- Ba1 Cu1 Sc1 Te3 (Cmcm): r2SCAN (remark: without LO-TO splitting) highest zone-center phonon frequency 213 cm-1
- Ni2 Pd1 S4 (Cmmm): r2SCAN volume 16 Å³/atom
- zincblende BeS, (111) in-plane biaxial strain of +2%, no out-of-plane cell relaxation: WC calculated band gap 2.9 eV; vs measured: unstrained BeS (F-43m): band gap 5.5 eV
- BaHgF4 (P4/mmm): AK13 (remark: doubtful) hole mass (harmonic mean over directions) 2.473 m_e
- Al4 As3 In2 P3 (P3m1): r2SCAN mean electron effective mass 0.33 m_e
- ordered In<sub>0.5</sub>Ga<sub>0.5</sub>P (P3m1), -0.75% [1-100] uniaxial strain: LDA volume 22 Å³/atom
- Ag1 Ga1 Se1 Te1 (Cc), at a pressure of 1.5 GPa: PBEsol volume 26 Å³/atom
- In3Al2AsSb4 (R3m), at 3 GPa: optB88-vdW calculated band gap 0.0 eV
- ordered Zr<sub>0.5</sub>Ti<sub>0.5</sub>PtSi (P-4m2), (100) in-plane biaxial strain of -0.8%: r2SCAN+D3(BJ) static dielectric constant 20
- HfZrV2Ge2 (I4mm): r2SCAN (remark: without LO-TO splitting) highest zone-center phonon frequency 290 cm-1
- Ni2 Rh1 Sc3 (P4/mmm): HSE06 formation energy -0.8 eV/atom
- Al1 As2 Ga2 P1 (Cm): LAK calculated band gap 2.1 eV
- BeZnSn2As4 (I-4): PET-OMat-S+D3(BJ) (machine-learned potential) bulk modulus 62 GPa
- Mn1 Pt4 (I4/m): r2SCAN volume 15 Å³/atom
- Hf1 Si7 (Fm-3m): rev-vdW-DF2 volume 15 Å³/atom
- Hf2 N2 O1 (I4/mmm): PBEsol elastic constant C33 282.1 GPa, elastic constant C44 21.18 GPa, Poisson's ratio (Hill average) 0.382, longitudinal speed of sound in a polycrystal 5.403 km/s, transverse speed of sound in a polycrystal 2.362 km/s, elastic Debye temperature 308.7 K